When Li2MnN (P6/mmm) is calculated with r²SCAN, the E_form is -0.51 eV per atom.